crystal & case & method & remark & result \\
\hline
(Sr, Sn)-codoped w-AlN with Sr on 8.33% and Sn on 8.33% of cation sites & stress-free, Al40Sr4Sn4N48 SQS supercell, one configuration, monodomain & r2SCAN+rVV10 & not checked against measurements & stiffness matrix element C11 324 GPa; stiffness matrix element C12 128 GPa; stiffness matrix element C13 107 GPa; stiffness matrix element C33 315 GPa; stiffness matrix element C44 94 GPa \\
wurtzite-structure Al0.67Sc0.33N with 8.33% of its cation sites occupied by In & stress-free, Al28Sc16In4N48 SQS supercell, one configuration, monodomain & HSE06 & not checked against measurements & stiffness matrix element C11 299 GPa; stiffness matrix element C12 145 GPa; stiffness matrix element C13 129 GPa; stiffness matrix element C33 212 GPa; stiffness matrix element C44 96 GPa \\
Pca2₁ HfO2 with 6.25% Ti on the cation sites & Hf30Ti2O64 SQS (one configuration), (111) film, in-plane strain -3% biaxial, single domain, long axis labelled 1, polarization axis labelled 3 with its sense taken from the fluorite parent & LDA & not checked against measurements & stiffness matrix element C11 492 GPa; stiffness matrix element C22 436 GPa; stiffness matrix element C33 391 GPa; stiffness matrix element C23 151 GPa; stiffness matrix element C13 164 GPa; stiffness matrix element C12 217 GPa \\
Ca-substituted polar orthorhombic HfO2 with Ca on 6.25% of cation sites and 3.12% of the O sites vacant to compensate it & Hf30Ca2O62 SQS (one configuration), (001) film, in-plane strain -2% biaxial, single domain, long axis labelled 1, polarization axis labelled 3 with its sense taken from the fluorite parent & r2SCAN & not checked against measurements & stiffness matrix element C11 416 GPa; stiffness matrix element C22 386 GPa; stiffness matrix element C33 415 GPa; stiffness matrix element C23 147 GPa; stiffness matrix element C13 137 GPa; stiffness matrix element C12 187 GPa \\
wurtzite Al0.75Sc0.25N with Zn on 8.33% of the cation sites and Ti on 8.33% of the cation sites & stress-free, one quasi-random Al28Sc12Ti4Zn4N48 cell, single domain & LDA & not checked against measurements & stiffness matrix element C11 306 GPa; stiffness matrix element C12 157 GPa; stiffness matrix element C13 141 GPa; stiffness matrix element C33 196 GPa; stiffness matrix element C44 94 GPa \\
(Zn, Hf)-codoped w-GaN with Zn on 16.7% and Hf on 16.7% of cation sites & film orientation (0001), +2% biaxial strain, single quasi-random Ga32Zn8Hf8N48 supercell, mono-domain & r2SCAN & not checked against measurements & stiffness matrix element C11 273 GPa; stiffness matrix element C12 112 GPa; stiffness matrix element C13 103 GPa; stiffness matrix element C33 233 GPa; stiffness matrix element C44 84 GPa \\
(Sr, Ge)-codoped w-GaN with Sr on 12.5% and Ge on 12.5% of cation sites & stress-free, Ga36Sr6Ge6N48 SQS supercell, one configuration, monodomain & r2SCAN & not checked against measurements & stiffness matrix element C11 268 GPa; stiffness matrix element C12 119 GPa; stiffness matrix element C13 92 GPa; stiffness matrix element C33 293 GPa; stiffness matrix element C44 73 GPa \\
wurtzite-structure AlN with 33.3% of its cation sites occupied by In & film orientation (0001), +3% biaxial strain, single quasi-random Al32In16N48 supercell, mono-domain & r2SCAN+rVV10 & not checked against measurements & stiffness matrix element C11 285 GPa; stiffness matrix element C12 94 GPa; stiffness matrix element C13 99 GPa; stiffness matrix element C33 264 GPa; stiffness matrix element C44 96 GPa \\
polar orthorhombic (Pca21) HfO2 with uncompensated vacancies on 1.56% of the O sites & (001) film at 0% biaxial strain, Hf32O63 cell, single domain, axis 1 the long one and 3 along the polarization as counted from fluorite & r2SCAN+rVV10 & not checked against measurements & stiffness matrix element C11 409 GPa; stiffness matrix element C22 412 GPa; stiffness matrix element C33 392 GPa; stiffness matrix element C23 132 GPa; stiffness matrix element C13 120 GPa; stiffness matrix element C12 159 GPa \\
Si-doped polar orthorhombic (Pca2_1) HfO2 with Si on 6.25% of cation sites, the dopants filling adjacent cation planes normal to the polar phase's c axis in turn & 0 GPa, relaxed Hf30Si2O64 supercell, single domain, 1-axis on the long axis, 3-axis on the polarization vector as defined from cubic fluorite & r2SCAN & not checked against measurements & stiffness matrix element C11 298 GPa; stiffness matrix element C22 386 GPa; stiffness matrix element C33 393 GPa; stiffness matrix element C23 129 GPa; stiffness matrix element C13 88 GPa; stiffness matrix element C12 118 GPa \\
orthorhombic Pca2_1 ZrO2 with La and Al on 3.12% and 3.12% of the cation sites and compensating V_O on 1.56% of the O sites & σ = 0, Zr30LaAlO63 SQS (one configuration), monodomain, direction 1 = longest axis, direction 3 = +P defined from the fluorite structure & r2SCAN+rVV10 & not checked against measurements & stiffness matrix element C11 351 GPa; stiffness matrix element C22 338 GPa; stiffness matrix element C33 331 GPa; stiffness matrix element C23 106 GPa; stiffness matrix element C13 99 GPa; stiffness matrix element C12 132 GPa \\
Sc-substituted polar orthorhombic Hf0.5Zr0.5O2 with Sc on 6.25% of cation sites and 1.56% of the O sites vacant to compensate it & Hf15Zr15Sc2O63 SQS (one configuration), (001) film, in-plane strain 0% biaxial, single domain, long axis labelled 1, polarization axis labelled 3 with its sense taken from the fluorite parent & r2SCAN+rVV10 & not checked against measurements & stiffness matrix element C11 380 GPa; stiffness matrix element C22 394 GPa; stiffness matrix element C33 392 GPa; stiffness matrix element C23 131 GPa; stiffness matrix element C13 116 GPa; stiffness matrix element C12 151 GPa \\